Calculated properties

hybrid DFT (HSE06) gives cubic ZnCuAuRh (F-43m, No. 216) (remark: doubtful: it includes the strain energy of another functional's geometry) an E_form of -0.27 eV atom⁻¹.

DFT (r2SCAN) predicts that La substituting for Sc in ScCu2O4 (C2/c) (1 in 4) (remark: doubtful: the cells may differ in a second way, such as a distortion that only some of them made, so their differences needn't come from the stated change) has a DOS near EF (about ±0.4 eV) of 0.180 states/eV per atom, a spin polarization near the Fermi level of 50.63 % and a maximum spin magnetic moment on a single atom of 0.570 Bohr magnetons.

optB88-vdW gives rhombohedral Pt2PdSb2 (R-3m, No. 166) a DOS near EF (about ±0.4 eV) of 0.393 states/eV per atom.

MACE-MPA-0 (machine-learned potential) gives orthorhombic CoNbP (100) (Pnma, No. 62) (6.1 Å thick layer) a surface formation energy of 2.59 J/m².